Computed values

| crystal | space group | theory | remark | total-energy difference E − E(ordered F-43m) [meV per atom] |
|---|---|---|---|---|
| VMnFeMg | P4/nmm | r2SCAN-L | doubtful: it includes the strain energy of another functional's geometry | -60.28 |